Calculated properties

| compound | symmetry | system | measured | functional | result |
|---|---|---|---|---|---|
| SnGe4Si3 | P-43m | - | - | DFT (r2SCAN) | density 4.46 g/cm³; energy above competing phases 59 meV/atom; cohesive energy 4.04 eV/atom |
| Al8NiAg7Te15I | P1 | - | - | DFT (r2SCAN) | density 5.27 g/cm³; energy above competing phases 75 meV/atom; cohesive energy 3.15 eV/atom |
| Ir6Y7 | I4/mmm | - | - | DFT (r2SCAN) | density 10.64 g/cm³; energy above competing phases 40 meV/atom; cohesive energy 6.33 eV/atom; states at Fermi level 0.40 per eV per atom |
| Ga2RhNiPa | P4/nmm | - | - | DFT (r2SCAN) | density 10.66 g/cm³; energy above competing phases 44 meV/atom; cohesive energy 5.06 eV/atom; states at Fermi level 0.62 per eV per atom |
| Ba3HfTi2N6 | Cmce | - | - | DFT (r2SCAN) | density 5.75 g/cm³; energy above competing phases 73 meV/atom; cohesive energy 5.68 eV/atom |
| TaDyBa2O6 | I4/m | - | - | DFT (r2SCAN) | density 7.86 g/cm³; energy above competing phases -84 meV/atom |
| InSc28As18Te14 | P-3m1 | no spin | - | r2SCAN+rVV10 | density 5.02 g/cm³; cohesive energy 4.93 eV/atom; states at Fermi level 0.146 per eV per atom |
| CaB2C2 | I4/mcm | - | - | r2SCAN+rVV10 | density 2.72 g/cm³; energy above competing phases -80 meV/atom; cohesive energy 6.49 eV/atom |
| Nb4Ba4Cs5O16 | P-1 | - | - | r2SCAN+rVV10 | density 4.41 g/cm³; energy above competing phases 103 meV/atom; cohesive energy 5.68 eV/atom; states at Fermi level 0.06 per eV per atom |
| Sc2CaO4 | Pnma | - | density = 3.89 g/cm³ | DFT (r2SCAN) | density 3.92 g/cm³; energy above competing phases -17 meV/atom; cohesive energy 6.76 eV/atom |
| Zr2O3S | P21 | - | - | DFT (r2SCAN) | density 5.05 g/cm³; energy above competing phases 105 meV/atom; cohesive energy 6.97 eV/atom |
| Y3Ge4SiBr | Pmmn | - | - | r2SCAN+rVV10 | density 5.65 g/cm³; energy above competing phases 60 meV/atom; cohesive energy 4.84 eV/atom; states at Fermi level 0.31 per eV per atom |